Computed values

With r²SCAN on HSE06 geometries, we obtain for the C-C pair (C_O–C_Si) in alpha-quartz silicon dioxide [P3_221] (charge +1, spin 1/2, about C1 symmetry, nucleus: O with 2 Si at 1.60 to 1.62 Å, 2.79 Å from the atom with the most spin) a quadrupole coupling eQVzz/h of ¹⁷O of -4.66 MHz and a net spin on the atom (in its Voronoi cell) of 0.016 electrons. With harmonic transition-state theory on optB88-vdW//rev-vdW-DF2, we obtain for the step Mo(OH)* + H* ⟶ H2O* + Mo* on the Mo(110) slab (remark: the same calculation in rev-vdW-DF2 missed its lab check on barriers; the saddle is only one stage's, and another may be higher; DFT didn't follow the whole path) a log10 of the forward rate constant in s⁻¹ (200 °C, per site at unit coverages) of -1.6, a log10 of the forward rate constant in s⁻¹ (300 °C, per site at unit coverages) of 1.0, a log10 of the forward rate constant in s⁻¹ (400 °C, per site at unit coverages) of 2.9 and a log10 of the backward rate constant in s⁻¹ (300 °C, per site at unit coverages) of 10.2.